Simulation summary

According to r2SCAN, FeNi$_5$Pd$_{12}$ (space group Cmmm) has a N_3d(E$_F$) of Fe in states/(eV·Fe atom) of 0.31, a N_3d(E$_F$) of Ni in states/(eV·Ni atom) of 1.13 and a N_4d(E$_F$) of Pd in states/(eV·Pd atom) of 0.45.